Calculations on Hf2TiS4Se2 (space group P-3m1) with r2SCAN+D3(BJ) yield a heat of formation of -1.70 eV per atom.
With r²SCAN, we obtain for Nb4Co3Ni3Cu2 (space group Pm) a heat of formation of -0.04 eV per atom.
Calculations on Nb2Co3NiSi6 (space group R3m) with GGA-PBEsol yield a heat of formation of -0.43 eV per atom.
Calculations on CsRbCdFeH6 (space group P3m1) with r²SCAN yield a heat of formation of -0.17 eV per atom.
Calculations on In4GaN5 (space group I-4m2) with PET-OMAD-S+D3(BJ) (machine-learned potential) yield a heat of formation of -0.16 eV per atom.
With r2SCAN+rVV10+SOC, we obtain for C6H9N3S2 (space group P21) a heat of formation of -0.09 eV per atom.
With GGA-PBEsol, we obtain for InGaAlSb3 (space group I4mm) a heat of formation of 0.05 eV per atom.
Calculations on HgInGa4Se8 (space group P-42m) with GGA-PBEsol yield a heat of formation of -0.47 eV per atom.